DFT results

We ran MACE-MPA-0 (machine-learned potential) on La2YAlO6 (P4/mmm, #123) and found that its min. optical phonon freq. at Γ (imag. as negative) is -254.5 cm^-1.
When Mg3ZnO4 (Pmmm, #47) (uniaxial strain ε = -2% along [100]) is calculated with DFT-PBEsol, the calculated VBM–CBM gap is 3.01 eV.
When double perovskite Ba2ScNbO6 (Fm-3m, #225) is calculated with MACE-MPA-0 (machine-learned potential), the ΔHf is -3.22 eV atom⁻¹.
When unstrained WO3 (P21/c) is measured, the density is 7.16 g/cm³ (crystalline, approximate). When WO3 (P1, #1) (-1.5% isotropic strain within the (001) plane) is calculated with DFT-PBE, the lattice parameter along the a axis is 7.282 Å, the lattice parameter b is 7.591 Å, the unit-cell edge length c is 8.356 Å, the volumetric mass density is 5.939 g/cm^3, the ⟨dNN⟩ is 1.829 Å and the smallest first-neighbour distance of tungsten is 1.717 Å.